Simulation summary

With HSE, we obtain for the tetragonal Sr4Mg3Al (110) surface (P4/mmm, no. 123) (8.6 Å thick layer) a computed VBM–CBM gap of 0.00 eV. With GGA-PBEsol, we obtain for the (110) surface of Sc5Ag4In (P4/mmm) (9.6 Å film) a computed VBM–CBM gap of 0.00 eV.